First-principles data

Compound  Space group  Theory  Remark  Formation energy [eV/atom]
RhAlI6  C2  r2SCAN+D3(BJ)  -  -0.82
ordered Mg0.25Cd0.5Hg0.25S0.25Se0.75  Pm  PET-OMAD-S (machine-learned potential)  -  -0.64
IrNiSi4  R-3m  DFT-HSE06  doubtful: it includes the strain energy of another functional's geometry  -0.48
ordered Cr2Al0.5In0.5B2  C2/m  DFT (LDA)  -  -0.31
Cs5AuO2Te  P4/mmm  LAK  -  -1.24
HgZnCdSe3  Cc  DFT-HSE06  -  -0.65
Hf2N2Se  Immm  DFT-r2SCAN  -  -1.94
SrAgO2  P4/mmm  DFT-r2SCAN  -  -1.70